Calculated properties

the tetragonal Zn5Au2Co(100) surface (space group I4/mmm, tetragonal) (film 7.9 angstroms in thickness) was studied in HSEsol, where its electronic DOS in a window of about ±0.2 eV centered on the Fermi energy equals 0.250 states/eV per atom.
Au(Cu) (site 1 of 4) in triclinic Cu4Pt5 (space group P1, triclinic) (sublattice concentration 1/16) was studied in GGA-PBEsol, where its electronic DOS in a window of about ±0.4 eV centered on the Fermi energy equals 0.824 states/eV per atom.
Neutral v(Si) (8-fold site) in tetragonal Rh4SrSi3 (space group P4/mmm, tetragonal) (periodic cell with 32 atoms) was studied in r²SCAN, where its electronic DOS in a window of about ±0.4 eV centered on the Fermi energy equals 0.393 states/eV per atom.
Within r²SCAN+rVV10, the tetragonal HfTiCN(110) surface (space group P4/mmm, tetragonal) (film 8.8 angstroms in thickness) is found to have an electronic DOS in a window of about ±0.2 eV centered on the Fermi energy of 0.218 states/eV per atom.